First-principles data

Formula	Symmetry	System	Method	Result
Tl3Br2I	#187	+1% uniaxial strain along [0001]	PET-OMAD-S (machine-learned potential)	V/N 36.9 Å3/atom
TaSrO3	#221	on the lattice of BaTaO3	MACE-MPA-0 (machine-learned potential)	G_H 58.49 GPa; Hill-averaged Young's modulus 153.7 GPa; single-crystal elastic constant C11 262.2 GPa; single-crystal elastic constant C12 75.32 GPa; single-crystal elastic constant C44 42.33 GPa; VRH Poisson's ratio 0.314